wurtzite AlN, Ru_Al defect, orientation-averaged, defect charge -2, spin moment 3 μB, concentration 1·10²⁰ cm⁻³, neglecting scattering by free electrons and holes
functional: r2SCAN + T-matrix and Boltzmann transport
remark: this method missed its lab check on dopants that give free carriers; the defect's scattering is probably a little low; leaves out scattering by the defect's spin or reorientation
κph at 300 K for a 20 nm phonon-boundary scattering length: 25.4 W/(m K)
κph at 300 K for a 100 nm phonon-boundary scattering length: 47.9 W/(m K)
κph at 300 K for a 1000 nm phonon-boundary scattering length: 70.3 W/(m K)

4H-SiC [P63mc], Ti on C's site, 4H polytype, hexagonal (h) C site, charge +1, 1 unpaired electron, Ti relaxed off the site, like an interstitial beside a vacancy, no free-carrier scattering, averaged over directions
functional: r2SCAN + T-matrix and Boltzmann transport
remark: this method missed its lab check on dopants that give free carriers; the defect's scattering is probably a little low; leaves out scattering by the defect's spin or reorientation; rough, as it's largely extrapolated to long waves
phononic thermal conductivity at 300 K with 1 × 10²¹ defects per cubic centimetre: 64.4 W/(m K)